DFT results

Within DFT-r2SCAN, SiGeC2O8 (P1) (remark: doubtful: it includes the strain energy of another functional's geometry) is found to have an excess enthalpy over a mechanical mixture of P1 SiCO4 and P1 GeCO4 of 10.31 meV per atom.